Computed values

Calculations on amorphous Hf0.5Zr0.5O1.71N0.19 on 4H-SiC with dielectric-dependent PBE0 (remark: a learned potential made the glass) yield a calculated band gap of the dielectric of 4.878 eV.
With dielectric-dependent PBE0, we obtain for a-Si0.9Ge0.1O2 deposited on 4H-SiC (remark: a learned potential made the glass) a calculated band gap of the dielectric of 9.244 eV.
Calculations on a-B0.9Si0.1O1.55 deposited on GaN with dielectric-dependent PBE0 (remark: a learned potential made the glass) yield a calculated band gap of the dielectric of 10.652 eV.
With dielectric-dependent PBE0, we obtain for a-TaO2.14N0.24 deposited on InAlAs2 (remark: a learned potential made the glass; this method failed its lab check) a calculated band gap of the dielectric of 4.782 eV.
With dielectric-dependent PBE0, we obtain for a-Sr0.7Mg0.3O deposited on GaN (remark: a learned potential made the glass) a calculated band gap of the dielectric of 4.633 eV.
With dielectric-dependent PBE0, we obtain for a-B2O3 deposited on InAlAs2 (remark: a learned potential made the glass; this method failed its lab check) a calculated band gap of the dielectric of 10.383 eV.
Calculations on a-P0.7Sc0.3O2.2 deposited on GaN with dielectric-dependent PBE0 (remark: a learned potential made the glass) yield a calculated band gap of the dielectric of 9.079 eV.
With dielectric-dependent PBE0, we obtain for amorphous Nd2O3 on GaN (remark: a learned potential made the glass; 4f levels left out) a calculated band gap of the dielectric of 4.953 eV.
With dielectric-dependent PBE0, we obtain for a-Zr0.8Ta0.2O2.1 deposited on 1L-WS2 (remark: a learned potential made the glass; this method failed its lab check) a calculated band gap of the dielectric of 5.549 eV.
With dielectric-dependent PBE0, we obtain for amorphous Ca0.7Zr0.3O1.3 on 4H-SiC (remark: a learned potential made the glass) a calculated band gap of the dielectric of 5.580 eV.
Calculations on a-BLaO3 deposited on 4H-SiC with dielectric-dependent PBE0 (remark: a learned potential made the glass) yield a calculated band gap of the dielectric of 6.772 eV.
With dielectric-dependent PBE0, we obtain for a-Ti0.6Hf0.4O2 deposited on Si (remark: a learned potential made the glass; this method failed its lab check) a calculated band gap of the dielectric of 4.914 eV.
Calculations on amorphous HfO2 on GaN with dielectric-dependent PBE0 (remark: a learned potential made the glass) yield a calculated band gap of the dielectric of 6.236 eV.
With dielectric-dependent PBE0, we obtain for a-Sc0.6Zr0.4O1.7 deposited on Si (remark: a learned potential made the glass; this method failed its lab check) a calculated band gap of the dielectric of 5.636 eV.
With dielectric-dependent PBE0, we obtain for a-Si0.9Zr0.1O2 deposited on GaAs (remark: a learned potential made the glass; this method failed its lab check) a calculated band gap of the dielectric of 9.391 eV.
With dielectric-dependent PBE0, we obtain for a-Ti0.8La0.2O1.9 deposited on 1L-MoS2 (remark: a learned potential made the glass; this method failed its lab check) a calculated band gap of the dielectric of 4.831 eV.